DFT results

Crystal; Space group; Theory; Remark; ΔHf [eV atom⁻¹]
PtSnS; P213; PBE; doubtful: it includes the strain energy of another functional's geometry; -0.6